DFT results

When cubic tantalum dihydride in Fm-3m, cubic is calculated with linear response in PBEsol, the electron-phonon mass enhancement parameter λ is 0.72.

We ran phonons alone in PBEsol, at 300 K on hafnium lead carbide MAX phase and found that its electron mean free path at 300 K is 9.2 nm.

When tetragonal Pt5InSi in P4/mmm, tetragonal is calculated with r2SCAN, the average volume per atom is 15.9 Å³/atom.

When SrZnAl3 in I4mm is calculated with PBEsol, the electron-phonon-coupling-weighted log-average phonon energy is 20.2 meV and the product λ⟨ω²⟩ of EPC constant and mean square phonon frequency is 160 meV².